r2SCAN ΔSCF predicts that an In atom (with a share of the trapped electrons; neighbours O at 2.14, 2.15 and 2.24 Å; nearest metal Zn at 2.52 Å; 1.83 Å from the defect) at an O vacancy holding one H (charge -1; as H on metal; the missing O was bonded to 1 In, 1 Ga and 1 Zn; nearest metals Zn at 1.8 Å, In at 1.8 Å, In at 2.8 Å, In at 2.9 Å and Ga at 3.1 Å) in amorphous In-Ga-Zn oxide (In:Ga:Zn = 4:2:3) (remark: not checked against measurements; a learned potential made the glass; metals trap two of the electrons, and in HSE06 such forms are almost never as stable as charge +1; without the cell's charged background, about 0.2 eV higher per unit of positive charge) has an In 3d XPS binding energy shift vs. the mean over In atoms in the defect-free film of -0.52 eV.